First-principles data

OH-terminated amorphous SiO2 (4.1 OH nm⁻²), MoO2Cl2 adsorbed on a full inhibitor layer of butylphosphonic acid (bound by BuPO3H2 + OH* → PC4H10O3* + H2O; 3.4 per nm²), less one molecule per cell,, 1.45 nm² cell, gas at 10 Pa
functional: transition-state theory on ωB97M-V//r2SCAN+rVV10
remark: not checked against measurements; one patch of a glass that a learned potential made; the slab has a lower form; with estimated vibrations
log10 θ_eq of the intact molecule at 400 °C, neglecting reactions: -4.8